{"compound": "Pd1 Pt3 Si4", "space_group": "Cc, no. 9", "method": "rMS-RPBEl", "remark": "doubtful: it includes the strain energy of another functional's geometry", "energy relative to the Pm ordering [meV atom⁻¹]": -1.025}
{"compound": "InBiSb2S3Te3", "space_group": "Cm", "system": "Cm order with 100% unlike pairs", "method": "vdW-DF3-opt1", "remark": "doubtful: it includes the strain energy of another functional's geometry", "energy relative to the Pm ordering [meV atom⁻¹]": -5.014}
{"compound": "ordered Al0.25In0.25Ga0.5P0.25Sb0.75", "space_group": "P1, no. 1", "system": "P1 site ordering, fraction of unlike pairs = 50%", "method": "PBEsol", "energy relative to the Pm ordering [meV atom⁻¹]": -1.651}
{"compound": "Al3 Ga1 N3 P1", "space_group": "Cm, no. 8", "method": "PBEsol", "energy relative to the Pm ordering [meV atom⁻¹]": -1.984}
{"compound": "In4TeS3", "space_group": "C2/m", "system": "Cm order with 0% unlike pairs", "method": "PET-MAD-S 1.6 (machine-learned potential)", "energy relative to the Pm ordering [meV atom⁻¹]": 7.248}
{"compound": "B4 Mo3 V1", "space_group": "P-1, no. 2", "method": "r2SCAN-L", "remark": "doubtful: it includes the strain energy of another functional's geometry", "energy relative to the Pm ordering [meV atom⁻¹]": 5.892}
{"compound": "RhNiSi3Ge", "space_group": "P2/m", "method": "r²SCAN", "energy relative to the Pm ordering [meV atom⁻¹]": 13.42}
{"compound": "ordered Mg0.5Zn0.5O", "space_group": "Pna21, no. 33", "method": "r²SCAN", "energy relative to the Pm ordering [meV atom⁻¹]": -0.760}
{"compound": "RbCrSnSe4", "space_group": "P1", "system": "P1 order with 56% unlike pairs", "method": "MACE-MPA-0 (machine-learned potential)", "energy relative to the Pm ordering [meV atom⁻¹]": -10.79}
{"compound": "Ag1 Cu1 Se4 Y2", "space_group": "C2/m, no. 12", "system": "C2/m site ordering, fraction of unlike pairs = 0%", "method": "MACE-MPA-0 (machine-learned potential)", "energy relative to the Pm ordering [meV atom⁻¹]": 5.977}
{"compound": "V2Se3SH2", "space_group": "Cm", "method": "LDA", "remark": "doubtful: it includes the strain energy of another functional's geometry", "energy relative to the Pm ordering [meV atom⁻¹]": -1.529}
{"compound": "ordered MoSe1.5Te0.5", "space_group": "P-1, no. 2", "system": "P-1 site ordering, fraction of unlike pairs = 41%", "method": "r²SCAN", "remark": "doubtful: it includes the strain energy of another functional's geometry", "energy relative to the Pm ordering [meV atom⁻¹]": 7.104}
{"compound": "ordered Mg0.5Zn0.25Hg0.25Te", "space_group": "Pmm2, no. 25", "method": "PBEsol", "energy relative to the Pm ordering [meV atom⁻¹]": 3.508}
{"compound": "Pb3GeSe4", "space_group": "Pm", "system": "P1 order", "method": "r2SCAN+rVV10", "energy relative to the Pm ordering [meV atom⁻¹]": 0.000}
{"compound": "ordered Ba0.5Sr0.5HBr2", "space_group": "P1, no. 1", "system": "P1 site ordering, fraction of unlike pairs = 58%", "method": "r²SCAN", "energy relative to the Pm ordering [meV atom⁻¹]": 5.574}
{"compound": "Cr3NiP4", "space_group": "P-1", "method": "MS-B86bl", "remark": "not the ground state; doubtful: it includes the strain energy of another functional's geometry", "energy relative to the Pm ordering [meV atom⁻¹]": 24.43}
{"compound": "Ga1 In1 N4 Sn1 Zn1", "space_group": "Amm2, no. 38", "system": "Cm site ordering, fraction of unlike pairs = 50%", "method": "AM05", "remark": "doubtful: it includes the strain energy of another functional's geometry", "energy relative to the Pm ordering [meV atom⁻¹]": 18.36}